| Compound | Symmetry | System | Theory | Remark | Result |
|---|---|---|---|---|---|
| 4H-silicon carbide | P6<sub>3</sub>mc, no. 186 | gold substitutional on silicon, most favourable atomic arrangement for each defect charge | DD-r2SCAN | not checked against measurements | ΔV<sub>rel</sub> (q = +1, E<sub>F</sub> = E<sub>V</sub>) 8.2 Å^3; relaxation volume (charge state +1, electron reservoir at the CBM) 8.7 Å^3; strain derivative of the defect formation energy, dE_f/dε, for biaxial tension in the (001) plane, q = +1, E<sub>F</sub> at the VBM -218 meV/%; lowest slope of formation energy vs. tensile strain among defect orientations, uniaxial stress along [100], charge +1, Fermi level at the valence band maximum -132 meV/%; upper limit over orientations of the formation energy vs. tensile strain slope, uniaxial stress along [100], charge +1, Fermi energy at the valence band edge -64 meV/% |
| PtSi(011) (Si termination, axes b < a < c) with a SiF adlayer | - | supercell area of 1.58 nm² | r2SCAN+rVV10//rev-vdW-DF2 | not checked against measurements; the surface itself rearranges | coverage-dependent average formation energy per adsorbate, θ = 10.8 nm⁻², relative to HF, SiH<sub>4</sub> and H<sub>2</sub> in the gas phase -1.46 eV |
| Si-H scission by F⁻ (aq., Si(SiH<sub>3</sub>)<sub>3</sub>-H cluster for Si) | - | microsolvated by 3 additional H2O, c(etchant) = 1 mol/L, direct path without an adduct | ωB97M-V/SMD//B3LYP-D4 | this method missed its lab check | Gibbs free energy of association of the separated reactants into the reactant complex at 25 °C 30.3 kJ mol⁻¹; relative Gibbs free energy of the TS for Si–F formation, Si–H cleavage and H transfer at 25 °C (separated reactants = 0) 129.8 kJ mol⁻¹; ΔG<sub>PC</sub> relative to isolated reactants (T = 25 °C) 2.9 kJ mol⁻¹ |
| three-step thermal ALD of Al<sub>3</sub>Ta with TaF<sub>5</sub>, AlI<sub>3</sub> and H<sub>2</sub> pulses, in that order, on Al-terminated Al<sub>3</sub>Ta(110) | - | doses: 10 Pa for 2 s then 100 Pa for 10 s then 100 Pa for 10 s, with 5 s purges | a mean-field microkinetic model on r2SCAN+rVV10//rev-vdW-DF2 (worse than guessing on published processes) | this model missed its lab check; no growth of Al3Ta, with solid AlF3 favoured; that may be false, as this functional puts deposition too far uphill | net growth per cycle of aluminum at a deposition temperature of 100 °C 0.00 atoms/nm²; net growth per cycle of tantalum at a deposition temperature of 100 °C 0.00 atoms/nm² |
| clean Mo(110) surface | - | reaction C2H3O* + H2O → C2H4O + OH* at a full inhibitor layer of acetic acid (bound by AcOH → C2H3O* + O* + ½ H2; 3.9 per nm²), surface cell area 1.54 nm² | r2SCAN+rVV10 | - | H–C separation at the saddle point for the bond that forms 1.42 Å; d<sub>TS</sub>(O–H) of the bond cleaved in the reaction 1.19 Å; smallest of the 3 scissile carbon–molybdenum bond distances at the transition state 2.23 Å; longest of the 3 scissile C–Mo bond lengths in the TS geometry 2.43 Å; smallest of the 3 scissile oxygen–molybdenum bond distances at the transition state 2.03 Å; longest of the 3 scissile O–Mo bond lengths in the TS geometry 2.92 Å |
| clean W(110) surface | - | reaction Ru(EtCp)2 → C14H17Ru* + H* (by C-H scission; Ru(EtCp)2 = bis(ethylcyclopentadienyl)ruthenium) at a full inhibitor layer of butanal (bound by butanal → C4H7O* + ½ H2; 4.0 per nm²), less one molecule per cell,, 1.48 nm² surface unit cell, gas-phase pressure of 10 Pa | transition-state theory on rev-vdW-DF2//r2SCAN+rVV10 | not checked against measurements; assumes that the H is carried off; with estimated vibrations | lg(r<sub>net</sub> / s⁻¹) per site, competing pathways excluded, T = 150 °C 1.9; lg(r<sub>net</sub> / s⁻¹) per site, competing pathways excluded, T = 250 °C 1.2; lg(r<sub>net</sub> / s⁻¹) per site, competing pathways excluded, T = 350 °C 0.8 |
| an extra Co atom in amorphous InGaZnO4 | - | charge +2, Fermi level at mid-gap, mean over cells' lowest sites | HSE06 on r2SCAN geometries | not checked against measurements; a learned potential made the glass | incorporation energy relative to an isolated Co atom -6.33 eV |
| amorphous SiO<sub>2</sub> with 4.1 OH per 100 Å² of surface | - | NH3 adsorbed on a full inhibitor layer of (dimethylamino)trimethylsilane (bound by SiMe3(NMe2) + H* → SiC3H9* + C2H7N; 2.8 per nm²), surface cell area 1.45 nm² | r2SCAN+rVV10 | one patch of a glass that a learned potential made; the slab has a lower form | adsorption-induced change in cell dipole moment, positive with the positive end outward -0.10 e Å; vibrational zero-point term in the adsorption energy 0.07 eV; harmonic entropy change of adsorption, ΔS<sub>ads</sub>(250 °C, 1 bar) -122 J/(mol K) |